DFT results

## gas-phase dissociation Ir(MeCp)(C2H4) → Ir(C2H4) + MeCp
B2GP-PLYP-D3(BJ)//ωB97X-D3(BJ) results
remark: not checked against measurements
energy required to break the bond at T = 0 K: 4.14 eV

## surface reaction HCOOH(ads) → HCO(ads) + OH(ads) on CO-covered Rh(111) (9.9 CO per nm²), supercell area of 1.01 nm²
harmonic transition-state theory on r²SCAN+rVV10//rev-vdW-DF2 results
remark: the same calculation in rev-vdW-DF2 missed its lab check on clean surfaces' barriers; the barrier may be too high, as the path starts above the reactants' lowest state; the slab's lower magnetic state isn't used
log10(k_1/s⁻¹), forward step, T = 200 °C: -2.3
log10(k_1/s⁻¹), forward step, T = 300 °C: 0.1
log10(k_1/s⁻¹), forward step, T = 400 °C: 1.9
log10(k_rev/s⁻¹) at 300 °C, per site at unit coverages: 5.3
base-10 logarithm of the reaction probability per incident gas molecule at 300 °C, if not blocked by the layer: -7.0